DFT (PBE) gives cubic lanthanum manganese oxide a lattice parameter a of 3.903 Å, a density ρ of 6.757 g cm⁻³, an average nearest-neighbor distance ⟨d_NN⟩ of 2.113 Å, a shortest center-to-vertex distance in the O coordination polyhedron of 1.951 Å and a maximum distance from O to its first-shell neighbors of 1.951 Å. Experiment gives LaMnO3 (pseudocubic distorted perovskite, Pnma) a density of 6.89 g/cm³ (calculated from crystal structure).